formula, system, method, minimum N-Mo distance [angstrom], Bader charge of the N solute [e], solute-induced expansion normal to the boundary (relative to the clean boundary) [angstrom]
symmetric Σ17 (530)[001] tilt boundary in bcc Mo with N atoms at the interface, "interstitial, 3.46 solute atoms/nm²", r²SCAN, 2.04, -1.53, 0.17